Calculated properties

LAK with a full core hole on r2SCAN geometries gives an O atom (neighbours Ga at 1.87 Å (which has 4 O), In at 2.02 Å (4 O), Zn at 2.17 Å (4 O); 1.84 Å from the defect) at an O vacancy (charge +2; the missing O was bonded to 1 In, 2 Ga and 1 Zn; nearest metals Ga at 1.9 Å, Ga at 2.0 Å, Zn at 2.1 Å, In at 2.5 Å and Zn at 3.7 Å) in InGaZnO4 in a low-density amorphous state at 5.24 g/cm³ (spectrum broadened by 1 eV, photon energies calibrated using the experimental ZnO peak) (remark: such values missed their lab check; a learned potential made the glass; includes a lasting rearrangement of the glass) an onset of the O K-edge absorption (where the cross-section reaches 0.25 Mb) of 530.52 eV, a centroid of the O K-edge absorption (over 528 to 548 eV) of 538.37 eV, a peak energy of the O K-edge absorption (1st of 3 peaks) of 532.7 eV, a peak energy of the O K-edge absorption (2nd of 3 peaks) of 536.2 eV and a peak energy of the O K-edge absorption (3rd of 3 peaks) of 537.6 eV.